DFT results

r2SCAN+rVV10 gives epitaxial Fe strained to the in-plane lattice of Os(0001) a lower principal misfit strain (positive if stretched) (against its own bcc (110)) of -4.4 %, a higher principal misfit strain (positive if stretched) (against its own bcc (110)) of 17.1 % and a biaxial misfit strain (positive if stretched) (against fcc (111) at the same volume per atom) of 7.4 %.
rev-vdW-DF2 predicts that OH adsorbed on Mo(110) with an Cl precoverage of 8.9 nm⁻² (periodic surface cell of 1.12 square nanometres) (remark: this method missed its lab check on clean surfaces; the layer rearranges into a higher form than its reference, and a lower one may exist) has a formation energy (against H2O(g) and H2(g)) of -0.68 eV and a change in adsorption energy from the clean surface (positive if weaker) of 0.73 eV.
BEEF-vdW on rescaled rev-vdW-DF2 geometries gives Ta-doped Pd(111) (one substitutional dopant, site 2.3 Å below the surface) (remark: the same calculation in rev-vdW-DF2 missed its lab check on pure metals) a substitution energy (Ta taken from solid Ta, Pd returned to solid Pd) of -3.18 eV and a segregation energy (from the like site 4.5 Å deep, negative if this site is favored) of -0.25 eV.
HSE06 on r2SCAN geometries predicts that a Zn atom (neighbours O at 1.92, 1.93 and 2.12 Å; H at 1.63 Å; nearest metal Ga at 3.03 Å; 1.63 Å from the defect) at interstitial H (charge -1; as H on metal; nearest metals Zn at 1.6 Å, In at 1.8 Å, In at 3.4 Å, In at 3.4 Å and Zn at 3.4 Å) in melt-quenched amorphous InGaZnO4 (quench rate 3 K/ps) (remark: such values missed their lab check; a learned potential made the glass; usually not the lowest form at this charge; includes a lasting rearrangement of the glass) has a quadrupole coupling C_Q of ⁶⁷Zn of 24.6 MHz and a field-gradient asymmetry η of 0.85.
optB86b-vdW on r2SCAN geometries gives Pt migration by the interstitial mechanism in Ti2N in P42/mnm (remark: not checked against measurements) a migration barrier (along [001]) of 0.55 eV, a migration barrier (in all three dimensions) of 2.12 eV and a solution energy at the highest saddle (against bulk Pt) of 4.02 eV.
r2SCAN+rVV10 gives the removal of one surface atom as AlBr3(g) on Br-substituted AlN(0001) (6.0 NH2 replaced per nm², top Al initially 75% NH2-capped and 25% NH3-capped) (in-plane supercell area: 1.00 nm2) (remark: not checked against measurements; a rebuilt layer, which a real surface needn't reach; an upper bound; the polar slab has an unscreened field) a removal energy (at the easiest site found, with any ligands taken from the surface) of 3.91 eV.
RPBE//rev-vdW-DF2 gives HCl* → Cl* + H* on Si-terminated tetragonal MoSi2(112) with 9.7 preadsorbed N atoms per nm² (periodic surface cell of 1.24 square nanometres) (remark: the layer has a lower arrangement that the search missed; the barrier may be too high, as the path starts above the reactants' lowest state; the surface itself rearranges; may include a further rebuilding of the surface) an energy of the transition state relative to the gas-phase reactant of 0.73 eV and an energy of the transition state less that on the clean surface, both relative to the gas of 0.44 eV.
r2SCAN molecular dynamics gives the recoil ejection of SiF from the surface of Si(111) with an on-top H monolayer (one per top Si) in which F replaces H at an areal density of 7.8 nm⁻² (single 7.607 eV recoil event, entire SiF fragment knocked perpendicularly away from the surface, initially held by 3 Si–Si bonds with its Si atom 1.61 Å lower than the highest atom, lateral cell area 1.15 nm², 0 K) a gain in potential energy (at 114.76 fs) of 6.30 eV.
r2SCAN+rVV10//rev-vdW-DF2 gives CH3* → CH2* + H* on Si-terminated TiSi(210) (b < c < a) (remark: the same calculation in rev-vdW-DF2 missed its lab check) an activation barrier from the adsorbed reactant of 0.96 eV.
ωB97M-V//ωB97X-D3(BJ) predicts that gaseous SnH2(PH3) (name: dihydrido(phosphine)tin) (remark: not checked against measurements) has a vertical ionization energy of 8.01 eV, an adiabatic ionization energy of 7.47 eV, an adiabatic electron affinity (the anion is in loosely held pieces) of 0.69 eV and an anion vertical detachment energy (the anion is in loosely held pieces) of 1.26 eV.
GGA-PBEsol predicts that wurtzite Al0.83Sc0.17N with La on 8.33% of the cation sites (stress-free, one quasi-random Al36Sc8La4N48 cell) (remark: not checked against measurements) has a lattice constant a of 3.262 Å and a lattice constant c of 5.079 Å.
HSE06-D3(BJ)//r2SCAN+rVV10 gives the reaction Ga-O-H* + Hf(NMe2)4 → Ga-O-Hf(NMe2)3* + HNMe2 (next cycle's ligand exchange; following O-H* + GaMe3 → O-GaMe2* + CH4 and then O-GaMe2* + H2O → O-GaMe(OH)* + CH4 and then O-GaMe(OH)* + H2O → O-Ga(OH)2* + CH4; the grafted Ga is bonded to one O and one OH of the surface) on alpha-cristobalite SiO2 (101) surface, single silanol coverage 4.9 /nm² (1.63 nm² simulation cell) (remark: r2SCAN+rVV10 missed its lab check on barriers; a barrierless path may exist; a lower path may exist; other bonds change too) an activation barrier (from the start of the path) of 0.46 eV, a transition-state energy (relative to the separated reactants) of -1.65 eV, a reverse barrier (from the adsorbed products) of 1.31 eV and an overall barrier (largest rise from any state to a later one, desorption included) of 1.65 eV.